Calculated properties

monoclinic RuCo2Cu (Cm), +1.5% (100) biaxial strain; PBE (remark: doubtful); shortest distance from Cu to its first shell of neighbours 2.555 Å; longest distance from Cu to its first shell of neighbours 2.653 Å; strain normal to the (100) plane -0.916 %
monoclinic CoAu2Cu (C2/m); PBEsol; shortest distance from Cu to its first shell of neighbours 2.655 Å; longest distance from Cu to its first shell of neighbours 2.806 Å
monoclinic Cu3In5 (Pm); PBEsol; shortest distance from Cu to its first shell of neighbours 2.521 Å; longest distance from Cu to its first shell of neighbours 3.330 Å
Ag3Cu3Sn2 (Pm); PBEsol; shortest distance from Cu to its first shell of neighbours 2.702 Å; longest distance from Cu to its first shell of neighbours 2.968 Å
Au5Cu3Sn8 (C2/m); r²SCAN; shortest distance from Cu to its first shell of neighbours 2.611 Å; longest distance from Cu to its first shell of neighbours 2.812 Å
CuZr (Cm); PBE; shortest distance from Cu to its first shell of neighbours 2.563 Å; longest distance from Cu to its first shell of neighbours 3.268 Å
Ni3AuCu2Sn2 (Pm); PBEsol; shortest distance from Cu to its first shell of neighbours 2.501 Å
monoclinic Ag5CuSn2 (Pm); LDA; shortest distance from Cu to its first shell of neighbours 2.802 Å; longest distance from Cu to its first shell of neighbours 2.949 Å
TaCu (C2/m); PBE; shortest distance from Cu to its first shell of neighbours 2.379 Å; longest distance from Cu to its first shell of neighbours 3.227 Å
monoclinic BaH2Cu3V2O10 (C2/m); PBEsol; shortest distance from Cu to its first shell of neighbours 1.880 Å; longest distance from Cu to its first shell of neighbours 1.980 Å
monoclinic PtCu2 (C2/m); PBE; shortest distance from Cu to its first shell of neighbours 2.549 Å; longest distance from Cu to its first shell of neighbours 2.767 Å
AgCu7O4 (P2/m); PBEsol; shortest distance from Cu to its first shell of neighbours 1.826 Å; longest distance from Cu to its first shell of neighbours 1.849 Å
monoclinic CuAlI3Br (Cm), under 1.5 GPa pressure; PBE+D3(BJ) (remark: doubtful); shortest distance from Cu to its first shell of neighbours 2.668 Å
monoclinic CuAl3 (C2/m); PBEsol; shortest distance from Cu to its first shell of neighbours 2.638 Å; longest distance from Cu to its first shell of neighbours 2.800 Å
orthorhombic Ag3Cu2NiSn2 (Pmm2), -2.25% (001) biaxial strain; r²SCAN (remark: doubtful); shortest distance from Cu to its first shell of neighbours 2.625 Å; longest distance from Cu to its first shell of neighbours 3.171 Å
monoclinic PtCuAl2 (P2_1); PBEsol; shortest distance from Cu to its first shell of neighbours 2.516 Å; longest distance from Cu to its first shell of neighbours 3.034 Å
mohite (dicopper tin trisulfide); r²SCAN; shortest distance from Cu to its first shell of neighbours 2.287 Å; longest distance from Cu to its first shell of neighbours 2.328 Å
monoclinic Ru3Cu4Al3 (Pm); r²SCAN; shortest distance from Cu to its first shell of neighbours 2.451 Å; longest distance from Cu to its first shell of neighbours 3.035 Å
2H delafossite copper indium oxide, -1% (0001) biaxial strain; PBEsol (remark: doubtful); shortest distance from Cu to its first shell of neighbours 1.839 Å; longest distance from Cu to its first shell of neighbours 1.839 Å
monoclinic In3Cu5O4 (C2); PBE; shortest distance from Cu to its first shell of neighbours 1.838 Å; longest distance from Cu to its first shell of neighbours 1.865 Å
monoclinic Cu2H2OS (Pm); PBE; shortest distance from Cu to its first shell of neighbours 2.004 Å
monoclinic AgCuPdSn (Pm); r²SCAN; shortest distance from Cu to its first shell of neighbours 2.735 Å; longest distance from Cu to its first shell of neighbours 3.037 Å
NaCu7O4 (C2/m); PBE; shortest distance from Cu to its first shell of neighbours 1.830 Å; longest distance from Cu to its first shell of neighbours 1.885 Å
AuCu3Sn4 (C2/m); PBEsol; shortest distance from Cu to its first shell of neighbours 2.492 Å; longest distance from Cu to its first shell of neighbours 2.767 Å
monoclinic Ti2AgCu3Al2 (Pm); PBE; shortest distance from Cu to its first shell of neighbours 2.485 Å; longest distance from Cu to its first shell of neighbours 3.085 Å
monoclinic AgCu2Sn (Pm); r²SCAN; shortest distance from Cu to its first shell of neighbours 2.632 Å; longest distance from Cu to its first shell of neighbours 3.237 Å
Cu4Zn4AsP3 (P-43m), +3% biaxial strain in the (001) plane, other dimensions held; PBE (remark: doubtful); shortest distance from Cu to its first shell of neighbours 2.471 Å
monoclinic CuZn4 (C2/m); PBE; shortest distance from Cu to its first shell of neighbours 2.576 Å; longest distance from Cu to its first shell of neighbours 2.738 Å
monoclinic Mn3NiCu2Al6 (P2/m); PBE; shortest distance from Cu to its first shell of neighbours 2.583 Å; longest distance from Cu to its first shell of neighbours 2.821 Å
monoclinic Ti2NiCu (P2_1/m); LDA; shortest distance from Cu to its first shell of neighbours 2.488 Å; longest distance from Cu to its first shell of neighbours 2.617 Å
monoclinic CuIn4 (C2/m); PBEsol; shortest distance from Cu to its first shell of neighbours 2.693 Å; longest distance from Cu to its first shell of neighbours 2.706 Å